DFT results

AlTi7N8 (P4/mmm) by r2SCAN, from the optical spectrum → Drude plasma energy ħω_p 6.12 eV
HfTa11C6 (P-3m1) by r2SCAN, intrinsic part, bands filled at 300 K → r2SCAN spin Hall conductivity with spin polarization parallel to the spin current 82 ħ/e S/cm, spin Hall conductivity σ_SH from the r2SCAN meta-GGA -1126 ħ/e S/cm